DFT results

When the (001) surface plane of PdNiSi₂ (space group No. 11) (t_film = 17.5 Å) is calculated with DFT-PBEsol, the surface energy σ is 1.9 J/m^2.
When the (100) surface plane of Ca₂CuO₂Cl₂ (space group No. 139) (t_film = 5.7 Å) is calculated with PET-OMat-S (machine-learned potential), the surface energy σ is 0.9 J/m^2.
We ran DFT-PBE on the (100) surface plane of HfSnO₄ (space group No. 65) (t_film = 10.3 Å) and found that its surface energy σ is 1.0 J/m^2.
We ran DFT-PBE on the (100) surface of WMoSi4 (space group Cmmm) (4.5 Å film) (remark: doubtful: it includes the strain energy of another functional's geometry) and found that its surface energy σ is 2.2 J/m^2.
When the (100) surface plane of t-HfO₂ (t_film = 5.3 Å) is calculated with DFT-r2SCAN, the surface energy σ is 2.0 J/m^2.
When the (001) surface of TiGeSi (space group P2/c) (6.5 Å film) is calculated with MACE-MPA-0 (machine-learned potential), the surface energy σ is 1.5 J/m^2.
We ran DFT (LDA) on the (101̄0) surface plane of wurtzite BP (space group No. 186) (t_film = 13.8 Å) (remark: doubtful: it includes the strain energy of another functional's geometry) and found that its surface energy σ is 1.7 J/m^2.
We ran SCAN on the (0001) surface of hcp Cd (space group P63/mmc) (5.6 Å film) (remark: doubtful: it includes the strain energy of another functional's geometry) and found that its surface energy σ is 0.3 J/m^2. When Cd (phase not stated) is measured, the mean surface energy is 0.67 J/m² (573 K).
When the (110) surface plane of chalcopyrite AgGaSe₂ (t_film = 8.4 Å) is calculated with TPSS (remark: doubtful: it includes the strain energy of another functional's geometry), the surface energy σ is 0.2 J/m^2.
We ran DFT (LDA) on the (101̄0) surface plane of wurtzite CdTe (t_film = 7.9 Å) (remark: doubtful: it includes the strain energy of another functional's geometry) and found that its surface energy σ is 0.3 J/m^2.
We ran DFT-PBE on the (100) surface of CaNiZnP2 (space group I-4m2) (5.8 Å film) (remark: doubtful: it includes the strain energy of another functional's geometry) and found that its surface energy σ is 0.8 J/m^2.
We ran DFT-r2SCAN on the (001) surface plane of C54-TiSi₂ (t_film = 17.0 Å) and found that its surface energy σ is 2.0 J/m^2.
We ran rVV10 on the (001) surface plane of Cu (t_film = 21.7 Å) (remark: doubtful: it includes the strain energy of another functional's geometry) and found that its surface energy σ is 1.6 J/m^2. Experiment gives Cu (Fm-3m) a mean surface energy of 1.725 J/m² (crystal-vapour).
We ran DFT-PBEsol on the (100) surface of MnP-type CrP (space group Pnma) (5.3 Å film) (remark: doubtful) and found that its surface energy σ is 2.9 J/m^2.
We ran DFT-PBEsol on the (100) surface plane of TaRuN (space group No. 129) (t_film = 7.6 Å) (remark: doubtful: it includes the strain energy of another functional's geometry) and found that its surface energy σ is 3.0 J/m^2.
We ran MEAM (force field) on the (101̄1) surface plane of CoAl (space group No. 166) (t_film = 4.7 Å) and found that its surface energy σ is 1.3 J/m^2.
When the (100) surface of Ba2CaB2O6 (space group C2/m) (8.4 Å film) is calculated with MACE-MPA-0 (machine-learned potential), the surface energy σ is 0.9 J/m^2.
When the (11-20) surface of ZrSiC2 (space group R3m) (4.9 Å film) is calculated with PBE+rVV10L (remark: doubtful: it includes the strain energy of another functional's geometry), the surface energy σ is 1.8 J/m^2.
When the (0001) surface plane of ω-Zr (space group No. 191) (t_film = 14.5 Å) is calculated with AM05 (remark: doubtful: it includes the strain energy of another functional's geometry), the surface energy σ is 2.3 J/m^2. In the lab, Zr (α (hcp), P63/mmc) shows a mean surface energy of 1.9 J/m².
We ran PET-MAD-S 1.6 (machine-learned potential) on the (0001) surface plane of Si₃As₃N (space group No. 176) (t_film = 7.7 Å) and found that its surface energy σ is 0.4 J/m^2.
We ran DFT (LDA) on the (100) surface plane of Y₂O₂Te (space group No. 139) (t_film = 7.8 Å) (remark: doubtful: it includes the strain energy of another functional's geometry) and found that its surface energy σ is 1.3 J/m^2.
We ran r2SCAN+D4 on the (112̄0) surface plane of InGaAs₂ (space group No. 156) (t_film = 10.5 Å) (remark: doubtful: it includes the strain energy of another functional's geometry) and found that its surface energy σ is 0.6 J/m^2.
We ran optB88-vdW on the (11-20) surface of MoP (space group P-6m2) (8.1 Å film) (remark: doubtful: it includes the strain energy of another functional's geometry) and found that its surface energy σ is 2.6 J/m^2.
When the (001) surface plane of Na₂FeCdAs₂ (space group No. 115) (t_film = 7.2 Å) is calculated with DFT-PBEsol, the surface energy σ is 0.2 J/m^2.
When the (112̄0) surface plane of InGa₂PSb₂ (space group No. 156) (t_film = 4.3 Å) is calculated with PET-MAD-S 1.6 (machine-learned potential), the surface energy σ is 0.4 J/m^2.
We ran DFT-PBEsol on the (11-20) surface of NbWCN (space group P3m1) (8.7 Å film) and found that its surface energy σ is 3.5 J/m^2.
When the (110) surface plane of L21 ScCu₂In (t_film = 4.5 Å) is calculated with WC (remark: doubtful: it includes the strain energy of another functional's geometry), the surface energy σ is 1.6 J/m^2.
When the (100) surface plane of ThOSe (space group No. 129) (t_film = 6.0 Å) is calculated with DFT (LDA) (remark: doubtful: it includes the strain energy of another functional's geometry), the surface energy σ is 1.4 J/m^2.
We ran DFT (LDA) on the (11-20) surface of ferroelectric LiNbO3 (space group R3c) (5.2 Å film) (remark: doubtful: it includes the strain energy of another functional's geometry) and found that its surface energy σ is 1.3 J/m^2.
When the (10-10) surface of MnNiTe2 (space group P-3m1) (7.0 Å film) is calculated with MACE-MPA-0 (machine-learned potential), the surface energy σ is 0.2 J/m^2.
When the (11-20) surface of MgZnO2 (space group R3m) (9.8 Å film) is calculated with DFT-PBE, the surface energy σ is 1.1 J/m^2.
We ran DFT-r2SCAN on the (010) surface plane of TaNbO₅ (space group No. 8) (t_film = 3.9 Å) (remark: doubtful: it includes the strain energy of another functional's geometry) and found that its surface energy σ is 0.7 J/m^2.